Computed values

vapor-phase ligand metathesis of GaF3 with SiH2Cl2 giving GaClF2 and SiH2ClF / transition-state theory with Eckart tunneling on ωB97M-V//ωB97X-D3(BJ) (remark: not checked against measurements; overstated, as the saddle lies below the reactants) / log₁₀ reaction probability per collision (100 °C, high-pressure limit): -0.5 / log₁₀ reaction probability per collision (200 °C, high-pressure limit): -1.4 / log₁₀ reaction probability per collision (300 °C, high-pressure limit): -2.0 / log₁₀ reaction probability per collision (400 °C, high-pressure limit): -2.4
reaction Mo(PhEt)2(g) + 16 HCOOH(g) → Mo(s) + 32 CO(g) + 26 H2(g), PhEt: ethylbenzene / RPBE//rev-vdW-DF2 (remark: this method missed its lab check, putting depositions too far uphill) / reaction energy without zero-point or thermal corrections: 34.01 eV / reaction free energy ΔG(T = 200 °C, p_i = 1 bar for each gas): -0.13 eV / reaction free energy ΔG(T = 300 °C, p_i = 1 bar for each gas): -5.83 eV / reaction free energy ΔG(T = 400 °C, p_i = 1 bar for each gas): -11.56 eV
CCHC adsorbed on the Ir(111) surface / optB88-vdW//rev-vdW-DF2 (remark: the same calculation in rev-vdW-DF2 missed its lab check) / formation energy w.r.t. CH4(g) + H2(g): 3.97 eV
Ta5B6 (Cmmm), after r2SCAN structural relaxation, unit cell with a < c < b / LAK + Boltzmann transport with a constant relaxation time (remark: the same calculation in r2SCAN missed its lab check on Hall coefficients for a constant mean free path) / initial slope dρ_H/dB of the ordinary Hall resistivity for B ∥ a at 295 K (negative if electron-like): -6.37 ×10⁻¹⁰ m³/C / ordinary Hall coefficient for B ∥ b and ω_cτ ≪ 1 at 295 K (R_H < 0 for electrons): -2.80 ×10⁻¹⁰ m³/C / ordinary weak-field Hall coefficient at 295 K with the field along the c axis (negative for electron-like carriers): -1.16 ×10⁻¹⁰ m³/C / orientationally averaged weak-field ordinary Hall coefficient at 295 K: -3.44 ×10⁻¹⁰ m³/C
nitrogen segregated at the Ir(111)∥Ti(0001) coincidence interface, most favorable interstitial site, one solute per 1.02 nm² of interface, 16:13 coincidence of surface cells, twist angle 13.9°, in-plane strains of 2.7% and 2.7% in Ti / r2SCAN meta-GGA (remark: not checked against measurements; an idealized interface, with no sites tried inside the Ti; the interface's composition is only metastable; a lower structure may exist) / E_seg relative to an interstitial site in bulk Ir (negative if bound): -5.04 eV
the gas-phase ion-pair formation e⁻ + Mo(tBu)Cl5 → Mo(tBu)Cl4⁺ (as loosely held pieces) + Cl⁻ + e⁻ / PBE0-D3(BJ)//ωB97X-D3(BJ) (remark: not checked against measurements; the neutral has a lower form) / thermodynamic energy threshold E_thr at 0 K: 4.79 eV
corundum (Al2O3), Al-site Mn, charge state -1, 5 unpaired electrons, free-carrier scattering neglected, defect concentration 1 × 10²⁰ cm⁻³ / HSE06 (partly with r2SCAN force constants) + T-matrix and Boltzmann transport (remark: the same calculation in r2SCAN missed its lab check on dopants that give free carriers; the defect's scattering is probably a little low; leaves out scattering by the defect's spin or reorientation) / mean phonon-defect scattering rate τ⁻¹ at 2 THz from the force-constant perturbation V_K alone: 0.19 ns⁻¹ / mean phonon-defect scattering rate τ⁻¹ at 3 THz from the force-constant perturbation V_K alone: 0.99 ns⁻¹ / mean phonon-defect scattering rate τ⁻¹ at 4 THz from the force-constant perturbation V_K alone: 3.5 ns⁻¹ / mean phonon-defect scattering rate τ⁻¹ at 6 THz from the force-constant perturbation V_K alone: 41 ns⁻¹ / mean phonon-defect scattering rate τ⁻¹ at 8 THz from the force-constant perturbation V_K alone: 83 ns⁻¹ / mean phonon-defect scattering rate τ⁻¹ at 12 THz from the force-constant perturbation V_K alone: 110 ns⁻¹
organosilicate glass (SiCOH) with CH2 as a quarter of its bridges (modelled as Si32C16O48H32), one Xe atom / transition-state theory on rev-vdW-DF2 on r2SCAN+rVV10 geometries (remark: not checked against measurements; the glass is a bond-switching model; may hold only below about 10^4 Pa; uncertain by an order of magnitude or more; a real film may be far more permeable) / log10 permeability in mol/(m s Pa) at 25 °C (dilute-gas limit, median of 5 cells): -40.8